{"formula": "BaSrScSbO6", "sg": "F-43m", "xc": "vdW-DF3-opt1", "remark": "doubtful: the cell and its end members may not have kept one structure", "energy of mixing from Ba2ScSbO6 and Sr2ScSbO6 in the Fm-3m structure [meV/atom]": 5.250}